Relaxed structures from a DFT study of the reaction O-Mn(iPr-amd)* + HCOOH → O-Mn(O2CH)* + HiPr-amd (co-reactant's ligand exchange; following O-H* + Mn(iPr-amd)2 → O-Mn(iPr-amd)* + HiPr-amd; the grafted Mn is bonded to one O and one OH of the surface; iPr-amd = N,N'-diisopropylacetamidinato) on α-cristobalite SiO2(101) with 4.9 single silanols per nm²

They can include metastable forms and reference structures, such as a clean host or a free molecule. Learned potentials proposed many of the starting structures, and made any amorphous part.

A slab (C9H34MnN2O66Si32, net moment 5 μB), relaxed in r2SCAN+rVV10 with the first 40 atoms held:
144
Lattice="12.8567 0 0 -2.0524 12.6918 0 0 0 27.5" pbc="T T F"
H 7.08 2.814 6
H 3.353 5.987 6
H -0.375 9.16 6
H 8.755 12.333 6
H 1.73 0.184 6.474
H 10.859 3.357 6.474
H 7.132 6.53 6.474
H 3.405 9.703 6.474
O 5.86 1.102 7.332
O 2.133 4.275 7.332
O 11.262 7.448 7.332
O 7.535 10.621 7.332
Si 6.589 2.542 7.355
Si 2.862 5.715 7.355
Si -0.866 8.888 7.355
Si 8.264 12.061 7.355
Si 2.254 0.294 7.843
O 9.266 0.518 7.774
Si 11.383 3.467 7.843
O 5.539 3.691 7.774
Si 7.656 6.64 7.843
O 1.812 6.864 7.774
Si 3.929 9.813 7.843
O 10.942 10.037 7.774
O 0 2.816 7.898
O 9.129 5.989 7.898
O 5.402 9.162 7.898
O 1.675 12.335 7.898
Si 5.232 0.017 8.345
O 2.383 1.84 8.29
Si 1.505 3.19 8.345
O 11.512 5.013 8.29
Si 10.634 6.363 8.345
O 7.785 8.186 8.29
Si 6.907 9.536 8.345
O 4.058 11.358 8.29
O 7.806 2.577 8.414
O 4.078 5.75 8.414
O 0.351 8.923 8.414
O 9.48 12.096 8.414
Si 9.105 1.72 8.856
O 10.409 2.675 8.862
Si 5.376 4.89 8.852
O 6.68 5.844 8.865
Si 1.653 8.067 8.856
O 2.952 9.024 8.864
Si 10.778 11.241 8.851
O -0.773 12.192 8.866
O 5.262 0.663 9.818
O 1.529 3.828 9.823
O 10.662 7 9.825
O 6.906 10.163 9.825
O 5.166 4.3 10.342
O 8.92 1.174 10.361
O 1.48 7.52 10.372
O 10.567 10.693 10.358
Si 4.624 0.435 11.273
O 0.072 2.195 11.286
Si 0.869 3.607 11.269
O 9.186 5.372 11.269
Si 9.99 6.78 11.271
O 5.467 8.554 11.335
Si 6.249 9.976 11.288
O 1.753 11.716 11.261
O 3.585 1.638 11.585
O -0.136 4.827 11.588
O 8.987 7.998 11.591
O 5.265 11.211 11.585
Si 9.387 1.371 11.9
Si 5.675 4.51 11.865
Si 1.957 7.706 11.911
Si 11.053 10.876 11.889
O 10.867 0.75 12.118
O 7.145 3.881 12.072
O -0.321 10.264 12.079
O 5.803 6.077 12.219
O 3.424 7.102 12.175
O 9.538 2.94 12.297
O 2.046 9.274 12.325
Si 1.216 10.647 12.344
O -1.673 12.437 12.315
O 5.766 0.457 12.398
Si 12.405 1.128 12.392
O 2.041 3.624 12.382
Si 8.675 4.299 12.375
O 11.156 6.783 12.395
Si 4.986 7.458 12.435
O 7.453 10.004 12.367
Si 3.359 2.754 12.736
Si 8.737 9.11 12.749
O 4.643 3.728 12.847
Si -0.375 5.93 12.753
Si 5.035 12.263 12.822
O 8.345 0.615 12.855
O 0.903 6.915 12.853
O 10.038 10.07 12.852
O 1.454 11.313 13.846
O -0.135 1.736 13.882
O 8.927 4.92 13.865
O 5.34 7.958 13.928
H 8.624 5.821 14.033
H 1.121 12.216 13.967
H 12.417 2.636 14.059
O 3.066 1.987 14.154
O -0.616 5.144 14.162
O 8.449 8.349 14.16
O 4.792 11.538 14.195
H 2.122 1.978 14.364
H 7.504 8.324 14.38
H 4.683 8.495 14.443
H 11.324 5.165 14.464
H 5.913 1.426 14.834
H -1.17 10.012 15.096
H -1.571 11.739 15.065
O 3.451 9.202 15.31
Mn 3.221 11.234 15.274
H 2.649 7.35 15.367
C 2.466 8.418 15.587
C -1.656 10.819 15.648
H 10.142 10.572 15.74
C 6.191 1.413 15.889
H 6.939 0.631 16.04
H 6.658 2.372 16.12
O 1.386 8.771 16.052
H 4.301 2.051 16.541
N 2.237 12.632 16.477
H 0.969 10.468 16.556
H 1.269 0.984 16.681
C 4.972 1.221 16.774
N 0.416 11.279 16.868
C 0.981 12.489 16.867
C -1.009 10.971 17.019
C 2.155 0.933 17.318
H 2.657 1.891 17.277
H -0.679 8.863 17.356
H -1.479 11.796 17.554
C -1.159 9.705 17.854
H 10.639 9.475 17.983
C 5.356 1.271 18.249
H 1.808 0.767 18.339
H 6.041 0.454 18.485
H 5.853 2.214 18.486
H -0.707 9.83 18.839
H 4.482 1.173 18.895

A slab (C9H34MnN2O66Si32, net moment 5 μB), relaxed in r2SCAN+rVV10 with the first 40 atoms held:
144
Lattice="12.8567 0 0 -2.0524 12.6918 0 0 0 27.5" pbc="T T F"
H 7.08 2.814 6
H 3.353 5.987 6
H -0.375 9.16 6
H 8.755 12.333 6
H 1.73 0.184 6.474
H 10.859 3.357 6.474
H 7.132 6.53 6.474
H 3.405 9.703 6.474
O 5.86 1.102 7.332
O 2.133 4.275 7.332
O 11.262 7.448 7.332
O 7.535 10.621 7.332
Si 6.589 2.542 7.355
Si 2.862 5.715 7.355
Si -0.866 8.888 7.355
Si 8.264 12.061 7.355
Si 2.254 0.294 7.843
O 9.266 0.518 7.774
Si 11.383 3.467 7.843
O 5.539 3.691 7.774
Si 7.656 6.64 7.843
O 1.812 6.864 7.774
Si 3.929 9.813 7.843
O 10.942 10.037 7.774
O 0 2.816 7.898
O 9.129 5.989 7.898
O 5.402 9.162 7.898
O 1.675 12.335 7.898
Si 5.232 0.017 8.345
O 2.383 1.84 8.29
Si 1.505 3.19 8.345
O 11.512 5.013 8.29
Si 10.634 6.363 8.345
O 7.785 8.186 8.29
Si 6.907 9.536 8.345
O 4.058 11.358 8.29
O 7.806 2.577 8.414
O 4.078 5.75 8.414
O 0.351 8.923 8.414
O 9.48 12.096 8.414
Si 1.647 8.068 8.848
Si 9.101 1.715 8.863
O 10.406 2.672 8.865
Si 5.375 4.896 8.858
O 6.686 5.84 8.867
O 2.956 9.013 8.866
Si 10.778 11.241 8.851
O -0.775 12.194 8.863
O 5.286 0.646 9.828
O 1.527 3.82 9.828
O 10.641 6.964 9.845
O 7.024 10.157 9.817
O 1.399 7.519 10.346
O 8.884 1.163 10.367
O 5.144 4.392 10.38
O 10.575 10.686 10.352
O 0.034 2.173 11.25
O 5.548 8.478 11.194
Si 6.326 9.91 11.241
O 1.742 11.682 11.213
Si 4.646 0.375 11.28
Si 0.865 3.563 11.269
Si 10.025 6.73 11.315
O 9.278 5.289 11.362
O 5.292 11.115 11.47
O 3.65 1.604 11.616
O -0.124 4.786 11.625
O 8.989 7.915 11.664
Si 9.336 1.275 11.921
Si 5.626 4.553 11.917
Si 1.935 7.705 11.858
Si 11.066 10.882 11.882
O 3.416 7.081 11.969
O 10.841 0.709 12.092
O 7.099 3.919 12.075
O -0.317 10.255 12.074
Si 4.929 7.502 12.323
O 2.047 9.256 12.3
Si 1.224 10.647 12.347
O -1.673 12.444 12.298
O 5.778 0.302 12.421
Si 12.375 1.114 12.372
O 9.415 2.833 12.391
O 2.03 3.539 12.387
Si 8.639 4.245 12.414
O 5.735 6.101 12.406
O 11.211 6.778 12.415
O 7.446 9.892 12.405
Si 3.363 2.705 12.763
Si -0.33 5.909 12.77
O 0.953 6.886 12.848
Si 8.786 9.068 12.795
O 10.029 10.1 12.835
Si 5.03 12.067 12.775
O 8.336 0.43 12.86
O 4.612 3.73 12.874
O 5.029 8.284 13.762
H 5.021 9.276 13.773
O 1.506 11.278 13.822
O -0.202 1.747 13.852
O 8.802 4.974 13.878
H 12.369 2.654 14.015
O 4.81 11.116 14.024
H 1.334 12.21 14.012
O 3.1 1.936 14.177
O -0.554 5.131 14.187
H 8.474 7.448 14.285
O 8.647 8.394 14.262
H 2.173 1.918 14.443
H 8.389 4.524 14.62
H 0.29 8.83 14.641
H 11.511 5.385 14.669
H 5.338 1.64 15.327
H 5.475 7.847 15.253
Mn 3.505 10.769 15.461
C -0.159 9 15.622
H -0.681 9.958 15.589
H 2.223 7.597 15.676
H -0.901 8.215 15.795
O 5.787 7.634 16.183
H 6.697 1.113 16.337
C 5.716 1.599 16.348
C 1.702 7.666 16.636
N 1.863 10.071 16.555
H 5.838 2.621 16.714
H 1.037 6.805 16.718
C 0.926 8.977 16.703
O 5.024 9.697 16.67
N 2.577 12.174 16.689
C 5.572 8.653 16.972
C 1.665 11.279 17.072
C 4.764 0.813 17.242
H 3.794 1.336 17.239
H 2.446 7.613 17.433
H -0.43 11.271 17.536
H 0.435 9.033 17.685
H 5.95 8.471 17.985
C 0.511 11.595 17.984
H 0.448 12.659 18.197
H 6.264 0.273 18.694
C 5.294 0.775 18.677
H 0.617 11.06 18.931
H 5.419 1.785 19.076
H 4.621 0.228 19.339

A slab (C9H34MnN2O66Si32, net moment 5 μB), relaxed in r2SCAN+rVV10 with the first 40 atoms held:
144
Lattice="12.8567 0 0 -2.0524 12.6918 0 0 0 27.5" pbc="T T F"
H 7.08 2.814 6
H 3.353 5.987 6
H -0.375 9.16 6
H 8.755 12.333 6
H 1.73 0.184 6.474
H 10.859 3.357 6.474
H 7.132 6.53 6.474
H 3.405 9.703 6.474
O 5.86 1.102 7.332
O 2.133 4.275 7.332
O 11.262 7.448 7.332
O 7.535 10.621 7.332
Si 6.589 2.542 7.355
Si 2.862 5.715 7.355
Si -0.866 8.888 7.355
Si 8.264 12.061 7.355
Si 2.254 0.294 7.843
O 9.266 0.518 7.774
Si 11.383 3.467 7.843
O 5.539 3.691 7.774
Si 7.656 6.64 7.843
O 1.812 6.864 7.774
Si 3.929 9.813 7.843
O 10.942 10.037 7.774
O 0 2.816 7.898
O 9.129 5.989 7.898
O 5.402 9.162 7.898
O 1.675 12.335 7.898
Si 5.232 0.017 8.345
O 2.383 1.84 8.29
Si 1.505 3.19 8.345
O 11.512 5.013 8.29
Si 10.634 6.363 8.345
O 7.785 8.186 8.29
Si 6.907 9.536 8.345
O 4.058 11.358 8.29
O 7.806 2.577 8.414
O 4.078 5.75 8.414
O 0.351 8.923 8.414
O 9.48 12.096 8.414
Si 9.104 1.719 8.857
O 10.409 2.674 8.863
Si 5.376 4.889 8.851
O 6.68 5.844 8.865
Si 1.653 8.065 8.856
O 2.951 9.024 8.865
Si 10.776 11.241 8.851
O -0.773 12.19 8.867
O 5.284 0.677 9.809
O 1.526 3.822 9.827
O 10.665 6.998 9.826
O 6.896 10.176 9.823
O 5.166 4.292 10.337
O 8.917 1.169 10.361
O 1.487 7.504 10.367
O 10.555 10.695 10.358
O 1.771 11.712 11.204
Si 4.636 0.434 11.256
O 0.072 2.187 11.295
Si 0.874 3.597 11.277
O 9.207 5.362 11.276
Si 10.004 6.773 11.276
O 5.503 8.534 11.322
Si 6.259 9.971 11.294
O 3.586 1.627 11.565
O -0.124 4.819 11.609
O 9.001 7.991 11.601
O 5.256 11.178 11.639
Si 9.386 1.353 11.902
Si 5.685 4.493 11.858
Si 1.977 7.699 11.902
Si 11.062 10.873 11.882
O -0.306 10.262 12.032
O 10.867 0.729 12.11
O 7.158 3.865 12.053
O 5.817 6.057 12.216
O 3.445 7.099 12.164
O 9.546 2.922 12.3
O 2.064 9.274 12.287
Si 1.234 10.646 12.287
O -1.665 12.429 12.322
O 5.763 0.452 12.394
Si 12.402 1.116 12.394
O 2.05 3.606 12.387
Si 8.684 4.283 12.373
O 11.175 6.787 12.395
Si 5.01 7.445 12.423
O 7.48 10.007 12.357
Si 3.37 2.734 12.726
O 4.656 3.706 12.839
Si -0.357 5.936 12.763
Si 8.756 9.11 12.752
O 8.344 0.598 12.859
O 0.924 6.919 12.855
O 10.067 10.062 12.865
Si 5.022 12.26 12.853
O 1.476 11.31 13.783
O -0.152 1.718 13.889
O 8.926 4.901 13.865
O 5.375 7.956 13.909
H 1.186 12.227 13.91
H 8.603 5.794 14.037
O 3.086 1.942 14.134
H 12.393 2.612 14.075
O -0.6 5.176 14.185
O 8.459 8.359 14.168
O 4.749 11.582 14.245
H 2.151 1.965 14.378
H 7.511 8.324 14.374
H 4.701 8.469 14.435
H 11.336 5.182 14.476
H -0.575 9.176 14.488
H 5.64 1.279 15.191
H 10.914 8.449 15.334
O 3.513 9.099 15.34
Mn 3.183 11.117 15.28
C -0.944 8.866 15.467
H 1.056 0.327 15.939
H -0.283 8.089 15.856
H 3.372 7.206 16.01
H -1.658 10.809 16.017
C 2.967 8.228 16.121
C 5.753 1.245 16.276
C -1 10.044 16.435
H 6.54 0.524 16.518
N 1.941 12.249 16.515
H 3.718 1.651 16.65
H 6.093 2.229 16.606
H 1.099 9.915 16.623
N 0.344 10.614 16.556
C 0.674 11.901 16.663
C 1.601 0.184 16.878
O 2.078 8.453 16.933
C 4.442 0.892 16.957
H 1.954 1.153 17.211
H -1.165 12.494 17.605
H 10.331 9.181 17.699
C -1.523 9.6 17.799
H -0.866 8.832 18.212
C 4.588 0.909 18.475
H -1.565 10.429 18.507
H 5.319 0.16 18.788
H 4.925 1.888 18.821
H 3.642 0.677 18.969

A slab (C9H34MnN2O66Si32, net moment 5 μB), relaxed in r2SCAN+rVV10 with the first 40 atoms held:
144
Lattice="12.8567 0 0 -2.0524 12.6918 0 0 0 27.5" pbc="T T F"
H 7.08 2.814 6
H 3.353 5.987 6
H -0.375 9.16 6
H 8.755 12.333 6
H 1.73 0.184 6.474
H 10.859 3.357 6.474
H 7.132 6.53 6.474
H 3.405 9.703 6.474
O 5.86 1.102 7.332
O 2.133 4.275 7.332
O 11.262 7.448 7.332
O 7.535 10.621 7.332
Si 6.589 2.542 7.355
Si 2.862 5.715 7.355
Si -0.866 8.888 7.355
Si 8.264 12.061 7.355
Si 2.254 0.294 7.843
O 9.266 0.518 7.774
Si 11.383 3.467 7.843
O 5.539 3.691 7.774
Si 7.656 6.64 7.843
O 1.812 6.864 7.774
Si 3.929 9.813 7.843
O 10.942 10.037 7.774
O 0 2.816 7.898
O 9.129 5.989 7.898
O 5.402 9.162 7.898
O 1.675 12.335 7.898
Si 5.232 0.017 8.345
O 2.383 1.84 8.29
Si 1.505 3.19 8.345
O 11.512 5.013 8.29
Si 10.634 6.363 8.345
O 7.785 8.186 8.29
Si 6.907 9.536 8.345
O 4.058 11.358 8.29
O 7.806 2.577 8.414
O 4.078 5.75 8.414
O 0.351 8.923 8.414
O 9.48 12.096 8.414
Si 1.649 8.064 8.848
Si 10.779 11.241 8.846
Si 9.104 1.715 8.861
O 10.407 2.673 8.863
Si 5.378 4.895 8.853
O 6.682 5.847 8.864
O 2.951 9.02 8.866
O -0.772 12.192 8.866
O 5.26 0.66 9.822
O 1.539 3.821 9.83
O 10.634 6.993 9.832
O 6.948 10.174 9.82
O 1.432 7.482 10.339
O 10.578 10.675 10.345
O 8.921 1.134 10.357
O 5.179 4.355 10.363
O 0.065 2.148 11.22
O 5.476 8.532 11.246
Si 4.63 0.417 11.28
Si 0.859 3.56 11.263
O 9.238 5.334 11.313
Si 10.001 6.763 11.299
Si 6.275 9.946 11.265
O 1.781 11.688 11.256
O 3.6 1.619 11.612
O -0.146 4.772 11.609
O 5.262 11.158 11.569
O 8.991 7.969 11.658
Si 9.377 1.318 11.904
Si 5.671 4.56 11.893
Si 1.951 7.663 11.86
Si 11.071 10.876 11.868
O 3.424 7.048 12.045
O 10.867 0.723 12.137
O 7.13 3.915 12.108
O -0.31 10.245 12.077
O 2.078 9.235 12.24
O 9.493 2.887 12.278
O 5.79 6.113 12.318
Si 1.238 10.6 12.314
O -1.64 12.437 12.273
O 5.78 0.431 12.4
Si 12.406 1.114 12.363
O 2.001 3.54 12.413
Si 8.673 4.272 12.408
O 11.196 6.786 12.39
Si 4.947 7.491 12.373
O 7.437 9.939 12.387
Si 3.368 2.749 12.748
O 4.614 3.77 12.837
Si -0.36 5.901 12.754
O 0.921 6.889 12.837
Si 8.769 9.114 12.792
O 10.046 10.11 12.843
Si 5.023 12.195 12.811
O 8.352 0.522 12.859
O -0.219 1.812 13.827
O 5.157 8.135 13.849
O 1.488 11.209 13.83
O 8.799 4.891 13.902
H 5.011 9.084 13.983
H 0.702 1.84 14.119
O 4.704 11.407 14.147
O 3.071 2.05 14.194
H -0.465 4.242 14.246
O -0.672 5.181 14.179
H 9.676 5.154 14.206
H 6.338 2.09 14.344
O 8.62 8.49 14.276
H 0.734 11.587 14.301
H 7.784 8.055 14.471
H 3.804 1.593 14.628
H -0.829 10.88 15.205
C 6.696 2.336 15.345
H 7.138 3.333 15.308
Mn 3.166 11.604 15.34
H 7.482 1.622 15.604
H -1.133 12.568 15.682
H 4.776 2.962 16.034
C -0.995 11.551 16.055
N 5.049 0.896 16.393
C 5.569 2.278 16.366
H 0.775 9.462 16.535
H 10.922 11.23 16.507
N 1.381 12.057 16.537
C 3.787 0.598 16.813
O 4.07 10.462 16.932
C 0.155 11.461 17.062
H 1.858 1.417 17.299
H 3.168 2.605 17.269
H 5.918 0.124 17.422
C 0.439 10.008 17.421
C 2.909 1.582 17.53
C 6.061 2.748 17.735
H 6.37 3.793 17.68
H -0.459 9.519 17.8
C 4.511 11.036 17.924
H -0.152 11.986 17.975
H 6.921 2.159 18.058
H 1.224 9.939 18.175
O 4.402 12.298 18.188
H 5.287 2.662 18.5
H 3.037 1.471 18.61
H 5.057 10.479 18.695

A slab (C8H32MnN2O64Si32, net moment 5 μB), relaxed in r2SCAN+rVV10 with the first 40 atoms held:
139
Lattice="12.8567 0 0 -2.0524 12.6918 0 0 0 27.5" pbc="T T F"
H 7.08 2.814 6
H 3.353 5.987 6
H -0.375 9.16 6
H 8.755 12.333 6
H 1.73 0.184 6.474
H 10.859 3.357 6.474
H 7.132 6.53 6.474
H 3.405 9.703 6.474
O 5.86 1.102 7.332
O 2.133 4.275 7.332
O 11.262 7.448 7.332
O 7.535 10.621 7.332
Si 6.589 2.542 7.355
Si 2.862 5.715 7.355
Si -0.866 8.888 7.355
Si 8.264 12.061 7.355
Si 2.254 0.294 7.843
O 9.266 0.518 7.774
Si 11.383 3.467 7.843
O 5.539 3.691 7.774
Si 7.656 6.64 7.843
O 1.812 6.864 7.774
Si 3.929 9.813 7.843
O 10.942 10.037 7.774
O 0 2.816 7.898
O 9.129 5.989 7.898
O 5.402 9.162 7.898
O 1.675 12.335 7.898
Si 5.232 0.017 8.345
O 2.383 1.84 8.29
Si 1.505 3.19 8.345
O 11.512 5.013 8.29
Si 10.634 6.363 8.345
O 7.785 8.186 8.29
Si 6.907 9.536 8.345
O 4.058 11.358 8.29
O 7.806 2.577 8.414
O 4.078 5.75 8.414
O 0.351 8.923 8.414
O 9.48 12.096 8.414
Si 9.102 1.717 8.861
O 10.408 2.671 8.864
Si 5.377 4.894 8.859
O 6.683 5.844 8.865
Si 1.651 8.069 8.854
O 2.955 9.02 8.864
Si 10.776 11.24 8.852
O -0.773 12.19 8.865
O 5.282 0.643 9.827
O 1.519 3.814 9.831
O 10.653 6.986 9.831
O 6.971 10.168 9.817
O 8.887 1.167 10.364
O 5.166 4.368 10.375
O 1.446 7.544 10.371
O 10.556 10.688 10.356
O 5.475 8.516 11.222
Si 6.262 9.939 11.24
O 1.717 11.7 11.226
Si 4.62 0.4 11.27
O 0.029 2.175 11.268
Si 0.846 3.576 11.272
O 9.199 5.329 11.281
Si 9.985 6.748 11.274
O 5.253 11.16 11.497
O 3.616 1.63 11.569
O -0.149 4.802 11.601
O 8.971 7.961 11.595
Si 9.336 1.319 11.915
Si 5.636 4.55 11.917
Si 1.924 7.722 11.908
Si 11.024 10.874 11.892
O 10.826 0.722 12.109
O 7.11 3.936 12.125
O 3.402 7.129 12.121
O -0.351 10.26 12.087
O 9.453 2.883 12.343
Si 1.181 10.666 12.346
O -1.71 12.432 12.318
O 5.738 0.351 12.424
Si 12.36 1.119 12.39
O 2.011 3.564 12.393
Si 8.659 4.284 12.405
O 5.739 6.106 12.36
O 11.149 6.769 12.398
Si 4.948 7.516 12.39
O 2.011 9.285 12.36
O 7.409 9.935 12.383
Si 3.346 2.718 12.737
Si -0.383 5.914 12.759
O 0.893 6.901 12.844
Si 8.725 9.074 12.751
O 10.005 10.061 12.845
Si 5.009 12.143 12.785
O 8.311 0.503 12.853
O 4.599 3.731 12.857
O 5.235 8.216 13.833
O 1.432 11.364 13.824
O -0.203 1.742 13.87
O 8.963 4.914 13.881
H 5.103 9.179 13.908
H 1.159 12.288 13.943
H 12.36 2.644 14.047
O 3.077 1.886 14.119
H 8.676 5.819 14.053
O 4.774 11.247 14.074
O -0.624 5.15 14.18
O 8.479 8.302 14.165
H 2.171 1.953 14.444
H 11.308 5.136 14.456
H 7.56 8.321 14.46
H 0.278 8.777 14.781
H 2.577 7.608 14.978
Mn 3.211 10.95 15.192
C 0.103 8.578 15.841
H -0.456 7.643 15.92
H 1.764 6.42 16.001
C 2.301 7.37 16.008
H 4.526 1.716 16.164
H -0.516 9.387 16.234
H 6.215 1.269 16.433
N 2.169 9.735 16.493
H 3.223 7.256 16.58
C 1.438 8.484 16.583
C 5.271 1.507 16.932
N 2.596 11.87 16.955
C 2.001 10.743 17.348
H 5.42 2.407 17.53
H 1.232 8.247 17.636
C 4.842 0.337 17.807
H 3.895 0.611 18.298
H 0.208 10.231 18.4
H 4.788 12.496 18.416
C 1.209 10.605 18.617
C 5.888 0.062 18.887
H 1.121 11.553 19.142
H 1.685 9.882 19.283
H 6.042 0.942 19.516
H 3.542 11.922 19.528

A slab (CH16MnO66Si32, net moment 5 μB), relaxed in r2SCAN+rVV10 with the first 40 atoms held:
116
Lattice="12.8567 0 0 -2.0524 12.6918 0 0 0 27.5" pbc="T T F"
H 7.08 2.814 6
H 3.353 5.987 6
H -0.375 9.16 6
H 8.755 12.333 6
H 1.73 0.184 6.474
H 10.859 3.357 6.474
H 7.132 6.53 6.474
H 3.405 9.703 6.474
O 5.86 1.102 7.332
O 2.133 4.275 7.332
O 11.262 7.448 7.332
O 7.535 10.621 7.332
Si 6.589 2.542 7.355
Si 2.862 5.715 7.355
Si -0.866 8.888 7.355
Si 8.264 12.061 7.355
Si 2.254 0.294 7.843
O 9.266 0.518 7.774
Si 11.383 3.467 7.843
O 5.539 3.691 7.774
Si 7.656 6.64 7.843
O 1.812 6.864 7.774
Si 3.929 9.813 7.843
O 10.942 10.037 7.774
O 0 2.816 7.898
O 9.129 5.989 7.898
O 5.402 9.162 7.898
O 1.675 12.335 7.898
Si 5.232 0.017 8.345
O 2.383 1.84 8.29
Si 1.505 3.19 8.345
O 11.512 5.013 8.29
Si 10.634 6.363 8.345
O 7.785 8.186 8.29
Si 6.907 9.536 8.345
O 4.058 11.358 8.29
O 7.806 2.577 8.414
O 4.078 5.75 8.414
O 0.351 8.923 8.414
O 9.48 12.096 8.414
Si 5.38 4.895 8.85
Si 10.777 11.24 8.848
Si 9.101 1.717 8.85
O 10.409 2.668 8.864
O 6.681 5.85 8.863
Si 1.648 8.064 8.851
O 2.95 9.021 8.866
O -0.771 12.19 8.867
O 5.28 0.646 9.824
O 1.564 3.784 9.85
O 10.652 7.002 9.826
O 6.917 10.183 9.824
O 8.87 1.126 10.331
O 1.437 7.49 10.347
O 10.568 10.677 10.347
O 5.198 4.333 10.35
Si 4.648 0.413 11.277
O 0.126 2.127 11.289
Si 0.934 3.529 11.312
O 9.29 5.302 11.276
Si 10.034 6.738 11.294
O 5.481 8.53 11.258
Si 6.29 9.936 11.289
O 1.833 11.671 11.306
O 3.607 1.606 11.585
O -0.073 4.741 11.648
O 9.004 7.921 11.667
O 5.28 11.131 11.681
Si 9.407 1.304 11.847
Si 5.726 4.543 11.868
Si 1.966 7.65 11.868
Si 11.076 10.846 11.87
O 10.877 0.639 11.971
O 3.442 7.032 12.027
O -0.298 10.213 12.023
O 7.186 3.894 12.062
O 9.569 2.865 12.226
Si 12.384 1.066 12.348
O 5.836 6.102 12.272
O 2.078 9.216 12.283
Si 1.233 10.582 12.326
O -1.655 12.395 12.321
O 5.801 0.467 12.403
Si 8.732 4.241 12.374
O 11.233 6.757 12.378
Si 4.968 7.458 12.361
O 7.474 9.91 12.385
O 2.079 3.503 12.464
Si 3.461 2.711 12.757
O 4.677 3.768 12.823
Si -0.328 5.88 12.772
Si 8.791 9.066 12.802
O 10.075 10.052 12.846
Si 5.064 12.248 12.85
O 8.401 0.552 12.853
O 0.95 6.872 12.854
O 12.489 1.812 13.798
O 1.4 11.281 13.816
O 8.853 4.85 13.868
O 5.184 8.051 13.857
O 3.454 1.845 14.143
H 4.936 8.963 14.053
H 9.73 5.066 14.205
O -0.666 5.176 14.197
H -0.357 4.271 14.314
O 8.642 8.451 14.285
O 4.653 11.659 14.261
H 7.83 7.978 14.487
H 12.24 1.308 14.576
H 0.906 10.933 14.569
Mn 2.971 12.48 14.843
H 3.711 2.247 14.982
O 4.689 1.148 16.474
O 1.74 11.827 16.526
C 3.989 0.263 17.047
H 3.546 0.489 18.028

A slab (CH16MnO66Si32, net moment 5 μB), relaxed in r2SCAN+rVV10 with the first 40 atoms held:
116
Lattice="12.8567 0 0 -2.0524 12.6918 0 0 0 27.5" pbc="T T F"
H 7.08 2.814 6
H 3.353 5.987 6
H -0.375 9.16 6
H 8.755 12.333 6
H 1.73 0.184 6.474
H 10.859 3.357 6.474
H 7.132 6.53 6.474
H 3.405 9.703 6.474
O 5.86 1.102 7.332
O 2.133 4.275 7.332
O 11.262 7.448 7.332
O 7.535 10.621 7.332
Si 6.589 2.542 7.355
Si 2.862 5.715 7.355
Si -0.866 8.888 7.355
Si 8.264 12.061 7.355
Si 2.254 0.294 7.843
O 9.266 0.518 7.774
Si 11.383 3.467 7.843
O 5.539 3.691 7.774
Si 7.656 6.64 7.843
O 1.812 6.864 7.774
Si 3.929 9.813 7.843
O 10.942 10.037 7.774
O 0 2.816 7.898
O 9.129 5.989 7.898
O 5.402 9.162 7.898
O 1.675 12.335 7.898
Si 5.232 0.017 8.345
O 2.383 1.84 8.29
Si 1.505 3.19 8.345
O 11.512 5.013 8.29
Si 10.634 6.363 8.345
O 7.785 8.186 8.29
Si 6.907 9.536 8.345
O 4.058 11.358 8.29
O 7.806 2.577 8.414
O 4.078 5.75 8.414
O 0.351 8.923 8.414
O 9.48 12.096 8.414
Si 9.101 1.717 8.849
Si 10.778 11.24 8.848
O 10.409 2.668 8.865
Si 5.38 4.895 8.852
O 6.681 5.849 8.863
Si 1.649 8.064 8.85
O 2.95 9.021 8.866
O -0.771 12.19 8.866
O 5.273 0.633 9.834
O 1.556 3.795 9.843
O 10.647 7.004 9.827
O 6.938 10.179 9.822
O 8.868 1.127 10.33
O 1.435 7.488 10.345
O 10.572 10.68 10.349
O 5.197 4.339 10.355
O 5.469 8.536 11.243
Si 4.636 0.421 11.291
O 0.114 2.144 11.284
Si 0.922 3.547 11.303
O 9.28 5.313 11.283
Si 10.025 6.749 11.294
Si 6.286 9.936 11.274
O 1.799 11.689 11.323
O 3.616 1.631 11.596
O -0.089 4.76 11.633
O 5.28 11.147 11.623
O 8.998 7.937 11.662
Si 9.4 1.31 11.846
Si 5.717 4.553 11.876
Si 1.96 7.655 11.866
Si 11.062 10.859 11.876
O 10.871 0.648 11.975
O 3.436 7.041 12.034
O 7.178 3.905 12.074
O -0.317 10.218 12.058
O 9.556 2.87 12.225
Si 12.378 1.083 12.346
O 5.83 6.114 12.275
O 2.069 9.226 12.268
Si 1.218 10.585 12.335
O -1.661 12.41 12.318
O 5.785 0.436 12.429
O 2.07 3.533 12.445
Si 8.725 4.249 12.38
O 11.223 6.771 12.381
Si 4.963 7.472 12.359
O 7.451 9.911 12.391
O 8.39 0.551 12.846
Si 3.443 2.736 12.771
O 4.669 3.783 12.836
Si -0.338 5.891 12.766
Si 8.776 9.076 12.801
O 10.049 10.076 12.847
Si 5.07 12.228 12.822
O 0.941 6.883 12.852
O 12.485 1.83 13.794
O 5.181 8.084 13.846
O 1.402 11.253 13.844
O 8.858 4.852 13.876
H 4.98 9.012 14.019
O 3.357 1.908 14.163
H 9.739 5.062 14.205
O -0.676 5.179 14.188
O 4.71 11.559 14.216
H -0.349 4.281 14.308
O 8.635 8.456 14.283
H 7.829 7.971 14.484
H 12.267 1.322 14.578
H 0.823 10.961 14.558
Mn 3.042 12.297 14.886
H 3.806 2.209 14.964
O 4.781 1.149 16.359
O 1.795 11.858 16.589
C 4.055 0.337 17.003
H 3.599 0.665 17.948
